compound	symmetry	method	remark	top optical phonon [cm-1]
calcium lead telluride Ca4PbTe5	I4/mmm	DFT-PBEsol	without LO-TO splitting	186